Calculated properties

Within r2SCAN+rVV10, Ba₂NBr [R-3m, No. 166] is found to have a quadrupole coupling size (N) of 0.439 MHz, a highest NQR line (N) of 0.329 MHz, a field gradient Vzz (Br) of 4.83 ×10²¹ V/m², a field gradient's asymmetry (Br) of 0.00, a quadrupole coupling size (Br) of 36.0 MHz and a highest NQR line (Br) of 18.0 MHz. Within r2SCAN+U, VTaO₄ [P2/c, No. 13] is found to have a quadrupole coupling size (V) of 10.1 MHz and a highest NQR line (V) of 2.15 MHz. Within r2SCAN+rVV10, RbGeNbS5 [P-1] is found to have a quadrupole coupling size (Ge) of 24.6 MHz, a highest NQR line (Ge) of 3.92 MHz, a field gradient Vzz (Nb) of -3.22 ×10²¹ V/m², a field gradient's asymmetry (Nb) of 0.77, a quadrupole coupling size (Nb) of 24.9 MHz and a highest NQR line (Nb) of 3.95 MHz. Within r²SCAN, MgCaS₂ [R-3m, No. 166] is found to have a quadrupole coupling size (Mg) of 0.833 MHz, a highest NQR line (Mg) of 0.250 MHz, a field gradient Vzz (S) of -0.60 ×10²¹ V/m², a field gradient's asymmetry (S) of 0.00, a quadrupole coupling size (S) of 1.00 MHz and a highest NQR line (S) of 0.501 MHz.